DFT results

Formula & Space group & System & Method & Remark & Result \\
\hline
ordered CdS0.2Te0.2Se0.6 & Pm & - & r2SCAN meta-GGA & - & harmonic mean of the directional hole effective masses 0.288 m_0; ΔE_mix vs. Cm Cd5STe4 and Cm Cd5SSe4 6.615 meV per atom \\
Sr3Zn2Sn4 & C2/m & Al on the Sn site (AlSn) (3-fold site), site fraction 1/12 & PET-OMat-S (machine-learned potential) & - & ΔE_sub 0.62 eV \\
ordered Hg0.25Zn0.75Te & Pmn21 & S on the Te site (STe) (site 1 of 3), site fraction 1/16 & HSE06 hybrid DFT & - & theoretical maximum gap around the Fermi energy 1.536 eV; theoretical electronic gap between occupied and empty levels 1.536 eV \\
Y4RuIr & C2/c & neutral Y vacancy (12-fold site), 24-atom cell & r2SCAN meta-GGA & - & average outward displacement of the defect's nearest neighbors -0.019 angstrom; maximum host-atom displacement 1.254 angstrom \\
chalcopyrite In0.5Ga0.5Sb & - & - & r2SCAN meta-GGA & - & a-axis lattice constant 6.362 angstrom; lattice constant c 12.59 angstrom \\
Ta3VCr7Al & P3m1 & neutral Cr monovacancy (v_{Cr}) (site 1 of 3), calculated in a cell of 36 atoms & r2SCAN meta-GGA & - & average outward displacement of the defect's nearest neighbors -0.080 angstrom; maximum host-atom displacement 0.083 angstrom \\
TaNb2W2Mo & Amm2 & (010) surface, 4.5 Å film & r2SCAN meta-GGA & - & DOS within ~0.2 eV of EF 1.173 states/eV per atom \\
Ba6NiAu & P-31c & (10-10) facet, 13.3 Å thick film & r2SCAN meta-GGA & - & work function 2.33 eV \\
BaSnF6 & Fm-3m & neutral Cu interstitial, 32-atom cell & HSE06+SOC & - & theoretical electronic gap between occupied and empty levels 1.465 eV; total spin moment per cell 1 Bohr magnetons; largest single-site spin moment (m_max) 0.305 Bohr magnetons; maximum absolute m_orb over all atomic sites 0.001 Bohr magnetons \\
K2MgH4Cr2O10 & P-1 & Ta on the Cr site (TaCr), site fraction 1/6 & DD-r2SCANH & - & theoretical electronic gap between occupied and empty levels 4.824 eV; total spin moment per cell 1 Bohr magnetons; largest single-site spin moment (m_max) 0.853 Bohr magnetons \\
Cr3Pd2 & I4/mmm & (110) facet, 7.8 Å thick film & r2SCAN meta-GGA & - & DOS within ~0.2 eV of EF 0.883 states/eV per atom \\
Ca2Cu4ZnGe3 & P-4m2 & neutral Zn-on-Ca antisite, 30-atom cell, from the pure elements & HSE06 hybrid DFT & doubtful: it includes the strain energy of another functional's geometry & E_f 2.75 eV \\
Bi3TaO7 & C2221 & W on the Ta site (WTa), site fraction 1/4 & r2SCAN+D3(BJ) & doubtful: differences from other cells or methods may come from unequal k-meshes, smearings or other settings & largest single-site spin moment (m_max) 0.413 Bohr magnetons \\
Mn5Al & Cmmm & - & MACE-MPA-0 (machine-learned potential) & - & bulk modulus B 146 GPa \\
MgYSc4 & P4/mmm & Hf on the Y site (HfY), site fraction 1/4 & GGA-PBEsol & - & ΔE_sub 0.22 eV \\
Cu4Hg2Sn2Te7I & P1 & middle pair & r2SCAN meta-GGA & - & closest separation of the I atom pair 4.718 angstrom \\